Calculated properties

SrCu2O2 in I41/amd, Zn substituting for Cu, 1 in 12
functional: r2SCAN meta-GGA
substitution energy: 0.7 eV

ZrPtGa in P-62c, hexagonal, Sc replacing Zr (Sc_Zr), 1/12 substitution
functional: GGA-PBEsol
substitution energy: -0.2 eV

AgInSn2 in P4/mmm, Cd substituting for Ag, 1 in 9
functional: r2SCAN meta-GGA
substitution energy: 0.0 eV

Ba4GeP in Fddd, Sb substituting for Ge, 1 in 4
functional: HSE06 hybrid DFT
remark: doubtful: it includes the strain energy of another functional's geometry
substitution energy: -1.4 eV

SnS in P4/m, tetragonal, Se replacing S (Se_S) (site 1 of 2), 1/16 substitution
functional: rVV10
substitution energy: 0.3 eV

A-type Y2O3 in P-3m1, trigonal, Ti replacing Y (Ti_Y), 1/18 substitution
functional: GGA-PBEsol
substitution energy: 2.8 eV

A15 Nb3Au, W replacing Nb (W_Nb), 1/24 substitution
functional: GAM
substitution energy: 0.8 eV

CdZn5S5Se in Cm, As substituting for S (site 1 of 5), 1 in 15
functional: GGA-PBEsol
substitution energy: 2.4 eV